Calculations on the (10-10) surface of FeSi [P63/mmc] (4.8 Å film) with PBEsol (remark: doubtful: it includes the strain energy of another functional's geometry) yield a surface energy of 1.87 J/m².
Calculations on the (100) surface of Sr2Ca2SiGe [Pmn21] (7.4 Å film) with PET-MAD-S 1.6 (machine-learned potential) yield a surface energy of 0.84 J/m².
With PBE, we obtain for CdMnTe2(11-20) surface [R3m] (9.2 Å thin film) (remark: not the ground state) a surface energy of 0.25 J/m².
With SevenNet-0 (machine-learned potential), we obtain for CoCuSn(11-20) surface [P63/mmc] (6.4 Å thin film) a surface energy of 0.66 J/m².
Calculations on HgN2Si(11-20) surface [P3m1] (4.7 Å thin film) with LDA (remark: doubtful: it includes the strain energy of another functional's geometry) yield a surface energy of 0.82 J/m².
Calculations on AuInSn(10-11) surface [R-3m] (8.0 Å thin film) with r2SCAN yield a surface energy of 0.59 J/m².
Calculations on C40 Si2Ta(0001) surface [P6222] (8.7 Å thin film) with vdW-DF-cx (remark: doubtful: it includes the strain energy of another functional's geometry) yield a surface energy of 2.74 J/m².
With MACE-MPA-0 (machine-learned potential), we obtain for BaH2(1 0 0) surface [Pnma] (6.6 Å thin film) a surface energy of 0.45 J/m².
With PBE, we obtain for zincblende BP(1 1 0) surface (16.1 Å thin film) a surface energy of 1.96 J/m².
With MACE-MPA-0+D3(BJ) (machine-learned potential), we obtain for AlAs2In(11-20) surface [P3m1] (8.3 Å thin film) a surface energy of 0.66 J/m².
With PET-MAD-S 1.6 (machine-learned potential), we obtain for the (100) surface of Ge3Si2C [Imm2] (3.6 Å film) a surface energy of 0.97 J/m².
With PW91, we obtain for the (100) surface of orthorhombic NiGe [Pnma] (8.0 Å film) (remark: doubtful: it includes the strain energy of another functional's geometry) a surface energy of 1.62 J/m².